Computed values

We ran r2SCAN+rVV10 on rescaled PBEsol geometries on brittle cleavage along a (0001) sheet of S solutes occupying Co lattice sites in hexagonal cobalt in P6<sub>3</sub>/mmc, hexagonal (4.78 S per nm² or 1 per 4 primitive cells of the plane, neutral cell, cut between atomic planes 1.98 Å apart) (remark: the same calculation in PBEsol missed its lab check) and found that its E<sub>seg</sub> per S atom (bulk → relaxed cleavage surface, negative values weaken cohesion) is -2.13 eV and its relative change in relaxed W<sub>sep</sub> vs. the pure crystal is -31.8 %.
We ran DFT (r2SCAN) on cleavage through a sheet of S on Mo sites in the (110) plane of Mo in Im-3m (3.56 S per nm² or 1 per 4 primitive cells of the plane, neutral cell, cut between atomic planes 2.23 Å apart) (remark: this method missed its lab check) and found that its E<sub>seg</sub> per S atom (bulk → relaxed cleavage surface, negative values weaken cohesion) is -2.96 eV and its relative change in relaxed W<sub>sep</sub> vs. the pure crystal is -27.9 %.